Calculated properties

Within rev-vdW-DF2, cyclo[C(CH2CH3)CH2CH2CH2CH] adsorbed on Si-terminated IrSi(011) (axes b < a < c) is found to have a shortest bond from adsorbate C to surface Si of 1.94 Å and a longest C-C bond length within the adsorbate of 1.59 Å.
Within scalar-relativistic r2SCAN, a two-atom system of uncharged Si and I in free space (lowest electronic state found, relative to the separated-atom limit) (remark: not checked against measurements) is found to have an interaction energy (0.6 Å apart) of 825.1 eV, an interaction energy (0.7 Å apart) of 503.1 eV, an interaction energy (0.8 Å apart) of 310.8 eV, an interaction energy (0.9 Å apart) of 199.4 eV, an interaction energy (1 Å apart) of 133.0 eV and an interaction energy (1.1 Å apart) of 91.24 eV.
the unimolecular decomposition of CHI(g) to CI(g) and H(g) was studied in B2GP-PLYP-D3(BJ)//ωB97X-D3(BJ) (remark: not checked against measurements; a ground state's spin is unsure), where its bond dissociation energy at 0 K equals 3.38 eV.
Within optB88-vdW//rev-vdW-DF2, the reaction CCHCHCHC* → CHCHCHC* + C* on Ru(0001) precovered with 3.9 N per nm² (1.02 nm² cell) (remark: not checked against measurements; the layer rearranges into a higher form than its reference, and a lower one may exist; the search may have missed a lower arrangement of the layer) is found to have a reaction energy (each species adsorbed separately) of 1.20 eV.